Calculated properties

Compound, Symmetry, Functional, Result
monoclinic AlCrV₂O₈, "C2/m, #12", "HSE06, on the structure from r2SCAN+U", electronic permittivity 4.19
monoclinic GeSiAs₂, "Cm, #8", r2SCAN meta-GGA, "electronic permittivity 9.54; lowest optical vibration at Γ 59 cm⁻¹; highest vibration at Γ, with the longitudinal shift 503 cm⁻¹; largest principal static permittivity 11.9"